Simulation summary

* Ce₅Ir₁₃ [R3̄m, no. 166]: GGA-PBE theoretical density 16.21 g/cc, formation energy with respect to competing phases 4 meV atom⁻¹, atomisation energy per atom 7.17 eV per atom, density of states at the Fermi energy 1.07 per eV per atom
* Mn2BiSb [P63/mmc]: r²SCAN theoretical density 7.77 g/cc, atomisation energy per atom 2.91 eV per atom, density of states at the Fermi energy 0.282 per eV per atom
* CrTi2O6 [P42/mnm]: GGA-PBE theoretical density 4.36 g/cc, formation energy with respect to competing phases 73 meV atom⁻¹, atomisation energy per atom 6.31 eV per atom, density of states at the Fermi energy 0.32 per eV per atom
* YPtSi [P-6m2]: r²SCAN theoretical density 8.66 g/cc, formation energy with respect to competing phases 43 meV atom⁻¹, atomisation energy per atom 6.07 eV per atom, density of states at the Fermi energy 0.68 per eV per atom
* CmBO₃ [P2₁/m, no. 11]: r2SCAN+rVV10 theoretical density 8.53 g/cc, formation energy with respect to competing phases 27 meV atom⁻¹, atomisation energy per atom 7.00 eV per atom
* GdTaN₂ [P6₃/mmc, no. 194]: r²SCAN theoretical density 12.33 g/cc, formation energy with respect to competing phases 32 meV atom⁻¹, atomisation energy per atom 6.93 eV per atom, density of states at the Fermi energy 0.03 per eV per atom
* V₂MoO₈ [Cm, no. 8]: r²SCAN theoretical density 3.71 g/cc, formation energy with respect to competing phases 18 meV atom⁻¹, atomisation energy per atom 5.73 eV per atom
* CoTe (cobalt monotelluride) [P6₃/mmc, no. 194]: r²SCAN theoretical density 8.30 g/cc, formation energy with respect to competing phases 86 meV atom⁻¹, atomisation energy per atom 3.54 eV per atom, density of states at the Fermi energy 0.31 per eV per atom; vs experiment: density = 8.77 g/cm³ (B8)
* LaMgGeH [P6̄m2, no. 187]: GGA-PBE theoretical density 5.17 g/cc, atomisation energy per atom 3.58 eV per atom
* Cs₃ZnF₅ [P4̄3m, no. 215]: r²SCAN theoretical density 4.11 g/cc, formation energy with respect to competing phases 52 meV atom⁻¹, atomisation energy per atom 3.67 eV per atom
* ordered Hf₀.₅Ti₀.₅NBr [Pmmn, no. 59]: r2SCAN+D3 theoretical density 5.84 g/cc, formation energy with respect to competing phases 29 meV atom⁻¹
* K2PtI6 [P4/mnc]: GGA-PBE theoretical density 4.74 g/cc, formation energy with respect to competing phases -19 meV atom⁻¹, atomisation energy per atom 2.45 eV per atom; vs experiment: K2PtI6 (cubic, Fm-3m): density = 5.18 g/cm³ (printed as specific gravity)
* GdV₂Fe₄Ga₆ [Immm, no. 71]: r²SCAN theoretical density 7.66 g/cc, formation energy with respect to competing phases 71 meV atom⁻¹, atomisation energy per atom 4.03 eV per atom, density of states at the Fermi energy 0.50 per eV per atom
* Fe₂NiBe₃ [R3̄m, no. 166]: r²SCAN theoretical density 5.85 g/cc, formation energy with respect to competing phases 71 meV atom⁻¹, atomisation energy per atom 4.43 eV per atom, density of states at the Fermi energy 0.51 per eV per atom
* Rb₆AlSb₃ [P2₁/m, no. 11]: r2SCAN+rVV10 theoretical density 3.79 g/cc, formation energy with respect to competing phases -37 meV atom⁻¹, atomisation energy per atom 2.28 eV per atom
* ThCCl [C2/m, no. 12]: HSE06+D3 theoretical density 7.45 g/cc
* Zr₂Ni₂Sn [P4/mbm, no. 127], nonmagnetic calculation: r²SCAN theoretical density 8.14 g/cc, atomisation energy per atom 5.38 eV per atom, density of states at the Fermi energy 0.46 per eV per atom
* Co₃Ni [Pmmn, no. 59]: r²SCAN theoretical density 9.22 g/cc, formation energy with respect to competing phases 6 meV atom⁻¹, atomisation energy per atom 4.72 eV per atom, density of states at the Fermi energy 0.54 per eV per atom
* KGaSn₂Se₆ [P1, no. 1]: r2SCAN+rVV10 theoretical density 4.58 g/cc, formation energy with respect to competing phases 29 meV atom⁻¹, atomisation energy per atom 3.40 eV per atom
* RbV₂NS₂ [P4/mmm, no. 123]: r2SCAN+rVV10 theoretical density 4.07 g/cc, atomisation energy per atom 4.95 eV per atom, density of states at the Fermi energy 0.355 per eV per atom
* FePtF₅ [P1̄, no. 2]: r2SCAN+U theoretical density 5.94 g/cc, formation energy with respect to competing phases 68 meV atom⁻¹
* Rb₂RaSiS₄ [I4̄2m, no. 121]: r2SCAN+rVV10 theoretical density 3.94 g/cc, formation energy with respect to competing phases 96 meV atom⁻¹, atomisation energy per atom 4.06 eV per atom
* MgHfO₃ (magnesium hafnate) [R3̄, no. 148]: r²SCAN theoretical density 7.27 g/cc, formation energy with respect to competing phases 56 meV atom⁻¹, atomisation energy per atom 6.73 eV per atom
* CsNiCl₃ (caesium nickel chloride) [P6₃/mmc, no. 194]: r2SCAN+U theoretical density 3.65 g/cc, formation energy with respect to competing phases -56 meV atom⁻¹
* W₂ReBC [Cmcm, no. 63]: r²SCAN theoretical density 16.70 g/cc, formation energy with respect to competing phases 161 meV atom⁻¹, atomisation energy per atom 7.54 eV per atom, density of states at the Fermi energy 0.36 per eV per atom
* Cs₂SrSn₄ [Cmcm, no. 63]: GGA-PBE theoretical density 3.90 g/cc, formation energy with respect to competing phases 103 meV atom⁻¹, atomisation energy per atom 2.55 eV per atom
* BaYFe₄O₇ [P2₁, no. 4]: r2SCAN+U theoretical density 5.16 g/cc, formation energy with respect to competing phases 34 meV atom⁻¹
* KAsO3 [Pbcn]: r²SCAN theoretical density 3.36 g/cc, formation energy with respect to competing phases -24 meV atom⁻¹, atomisation energy per atom 4.12 eV per atom
* RbFe₂S₃ [Cmcm, no. 63]: r2SCAN+rVV10 theoretical density 3.52 g/cc, formation energy with respect to competing phases -43 meV atom⁻¹, atomisation energy per atom 4.24 eV per atom
* La₂GaSn₂ [Pmc2₁, no. 26]: r²SCAN theoretical density 6.63 g/cc, formation energy with respect to competing phases 69 meV atom⁻¹, atomisation energy per atom 4.22 eV per atom, density of states at the Fermi energy 0.68 per eV per atom
* TlBiSeI₂ [P2₁/m, no. 11]: rev-vdW-DF2 theoretical density 6.57 g/cc, formation energy with respect to competing phases 27 meV atom⁻¹
* NaBeH₃ [Pna2₁, no. 33]: r²SCAN theoretical density 1.15 g/cc, formation energy with respect to competing phases -19 meV atom⁻¹, atomisation energy per atom 2.64 eV per atom